1. beta-Y$_2$Si$_2$O$_7$ (space group C2/m), Pd dopant on an Y site, 1 of 6 replaced: PBEsol total spin magnetic moment of the cell 1 μ_B, max. atomic spin moment m$_s$ 0.576 μ_B
2. ilmenite-type ZnSiO$_3$(11-20) surface (space group R-3), thickness t = 4.8 Å: HSE06 electron affinity χ 3.39 eV
3. C54 TiSi$_2$ (space group Fddd), In dopant on a Si site, 1 of 24 replaced: PBEsol D(E) averaged from about 0.4 eV below to about 0.4 eV above E$_F$ 0.398 states/eV per atom
4. Sc$_5$Co$_2$In$_4$(100) surface (space group Pbam), thickness t = 7.5 Å: PBEsol E$_{vac}$ − E$_F$ 3.69 eV
5. AgHg$_3$SbO$_6$ (space group R-3c): r2SCAN bulk modulus 56 GPa
6. Ta$_3$Ru$_4$Al (space group R-3m): MACE-MPA-0 (machine-learned potential) average volume per atom 15.2 Å³/atom
7. MnCo$_4$Ni$_8$ (space group C2/m): PBEsol D(E) averaged from about 0.4 eV below to about 0.4 eV above E$_F$ 1.276 states/eV per atom, spin polarisation of the electronic states near the Fermi level -44.39 %, G$_H$ 111.4 GPa, VRH-averaged elastic modulus E 283.8 GPa, max. atomic spin moment m$_s$ 2.832 μ_B, ν$_H$ 0.274
8. Zr6N5 (space group C2/m), F substituting for N (site 1 of 3), 1 in 15: r2SCAN a 5.610 angstrom, lattice parameter b 9.781 angstrom, c-axis length 5.639 angstrom, ⟨d⟩ from the doped site to its 6 NNs 2.452 angstrom, lattice volume change on a per-atom basis 0.622 %